Within HSE06, LaAlS₂ [Pm] is found to have a unit-cell parameter a of 4.120 angstrom, a b of 4.007 angstrom, a lattice parameter c of 5.658 angstrom, a calculated density of 4.316 g/cc, an average nearest-neighbor distance of 2.497 angstrom and an average distance from S to the nearest atom of 2.361 angstrom.
ScAlGe [P-62m] was studied in r²SCAN, where its unit-cell parameter a equals 6.875 angstrom, its lattice parameter c equals 3.917 angstrom, its calculated density equals 4.491 g/cc and its average nearest-neighbor distance equals 2.618 angstrom.
Within PBEsol, Ba₂CaB₂Se₄S₂ [P-1] is found to have a unit-cell parameter a of 6.672 angstrom, a b of 6.743 angstrom, a lattice parameter c of 8.035 angstrom, a calculated density of 4.266 g/cc and an average nearest-neighbor distance of 2.213 angstrom.
Within r²SCAN, Pb4GeSn3 [Cmm2] (+2.4% uniaxial strain along [001]) is found to have a unit-cell parameter a of 9.227 angstrom, a b of 9.352 angstrom, a lattice parameter c of 6.882 angstrom, a calculated density of 7.033 g/cc, an average nearest-neighbor distance of 2.811 angstrom and a shortest bond length from Pb to its first coordination sphere of 2.797 angstrom.
In3Al2P4Sb [Imm2] (-1.6% uniaxial strain along [100]) was studied in HSE06, where its unit-cell parameter a equals 4.060 angstrom, its b equals 4.153 angstrom, its lattice parameter c equals 29.55 angstrom, its calculated density equals 4.293 g/cc, its average nearest-neighbor distance equals 2.482 angstrom and its shortest bond length from In to its first coordination sphere equals 2.536 angstrom.
Within r²SCAN, Cu₂HgSnSe₃Te [Cm] is found to have a unit-cell parameter a of 8.441 angstrom, a b of 8.428 angstrom, a lattice parameter c of 7.186 angstrom, a calculated density of 6.467 g/cc, an average nearest-neighbor distance of 2.496 angstrom and a conventional unit cell angle β of 125.5 deg.
Within r²SCAN, Y3IrAg2 [P-3m1] is found to have a unit-cell parameter a of 4.994 angstrom, a lattice parameter c of 6.174 angstrom, a calculated density of 8.401 g/cc and an average nearest-neighbor distance of 3.023 angstrom.
Within r²SCAN, TiSiC2 [P63mc] is found to have a unit-cell parameter a of 3.228 angstrom, a lattice parameter c of 10.37 angstrom, a calculated density of 3.549 g/cc, an average nearest-neighbor distance of 1.916 angstrom, a shortest bond length from Si to its first coordination sphere of 1.873 angstrom and a longest Si–neighbour distance in the first coordination sphere of 1.939 angstrom.
InGaSTe2 [Cc] (-0.5% biaxial strain in the (001) plane) was studied in r²SCAN, where its unit-cell parameter a equals 12.55 angstrom, its b equals 7.190 angstrom, its lattice parameter c equals 8.169 angstrom, its calculated density equals 4.946 g/cc, its average nearest-neighbor distance equals 2.434 angstrom and its shortest bond length from Te to its first coordination sphere equals 2.647 angstrom.
Within r²SCAN, La6Cu3Ni [Amm2] (+0.5% uniaxial strain along [010]) is found to have a unit-cell parameter a of 5.130 angstrom, a b of 5.171 angstrom, a lattice parameter c of 20.20 angstrom, a calculated density of 6.710 g/cc, an average nearest-neighbor distance of 3.064 angstrom and a shortest bond length from Ni to its first coordination sphere of 3.013 angstrom.
SnGeSi [Imm2] was studied in r²SCAN, where its unit-cell parameter a equals 4.148 angstrom, its b equals 4.163 angstrom, its lattice parameter c equals 17.77 angstrom, its calculated density equals 4.751 g/cc and its average nearest-neighbor distance equals 2.522 angstrom.
Within r²SCAN, BaSrNb₂O₆ [Fm-3m] (at 5 GPa) is found to have a unit-cell parameter a of 8.071 angstrom, a calculated density of 6.403 g/cc, an average nearest-neighbor distance of 2.185 angstrom, a shortest bond length from Ba to its first coordination sphere of 2.853 angstrom, a longest Ba–neighbour distance in the first coordination sphere of 2.853 angstrom and a relative volume change of -2.491 %.